| Formula | Space group | Functional | Result |
|---|---|---|---|
| NdNiIn4 | Cmcm, No. 63 | r²SCAN | Ni-site V_zz -1.37 ×10²¹ V/m²; EFG asymmetry (Ni) 0.47; magnitude of the Ni quadrupole coupling constant 5.38 MHz; highest ν_NQR(Ni) 2.79 MHz |
| Ag2CdCl5 | Cmcm, No. 63 | r²SCAN+rVV10 | average volume per atom 25.8 Å³ per atom |
| LiMoP2O7 | P21, No. 4 | r²SCAN+U | distance between the nearest phosphorus and oxygen atoms 1.51 Å; distance between the nearest lithium and oxygen atoms 1.96 Å; distance between the nearest molybdenum and oxygen atoms 2.09 Å |
| Sc2Ag | Cmcm, No. 63 | r²SCAN | perceptual lightness L* 77; a* value 0.00; yellowness (b*) 5; CIELAB chroma C* 5 |
| Ag2V3SeS6 | Amm2, No. 38 | r²SCAN | occupation n_3p per S atom 4.5; centroid of the occupied S 3p PDOS (E_F = 0) -4.04 eV |
| Ni3Rh4 | Immm, No. 71 | r²SCAN | energy width ΔE of the hyperbolic window 0.00 eV; mean imaginary part of the interband dielectric function from 800 to 2500 nm 73 |
| Ir3PtGa4 | P4/mmm, No. 123 | r²SCAN | N_5d(E_F) of Ir in states/(eV·Ir atom) 0.22; N_5d(E_F) of Pt in states/(eV·Pt atom) 0.16; N_4s(E_F) of Ga in states/(eV·Ga atom) 0.078; N_4p(E_F) of Ga in states/(eV·Ga atom) 0.10 |
| Mg2CrN3 | Cmc21, No. 36 | r²SCAN | magnitude of the Cr quadrupole coupling constant 22.9 MHz; highest ν_NQR(Cr) 11.5 MHz |
| KNaBeBr4 | P21/m, No. 11 | r²SCAN+rVV10 shifted to the HSE06 gap | refractive index extrapolated to infinite wavelength 1.73; electronic contribution to the dielectric constant 2.98; refractive index at 589 nm 1.75; Δn(λ → ∞) 0.006; birefringence Δn at 589 nm 0.006; Abbe number (ν_d) 39 |
| RbNbOI4 | C2, No. 5 | r²SCAN+rVV10 | hole effective mass along b 0.44 mₑ; effective mass of holes in a direction inclined at 17° to [101] 3.9 mₑ; effective mass of holes in a direction inclined at 14° to [10−1] 12 mₑ |
| LaMgON | Pmc21, No. 26 | r²SCAN shifted to the HSE06 gap | refractive index n_a at 589 nm 2.32; real part of the refractive index for E ∥ b at 589 nm 2.37; n_c(589 nm) 2.41 |
| C15H13N3O3 | P-1, No. 2 | r²SCAN+rVV10 shifted to the HSE06 gap | refractive index extrapolated to infinite wavelength 1.84; electronic contribution to the dielectric constant 3.38; refractive index at 589 nm 1.96; Δn(λ → ∞) 0.315; birefringence Δn at 589 nm 0.464; absorption threshold for vertical transitions at α = 1 μm⁻¹ 2.48 eV |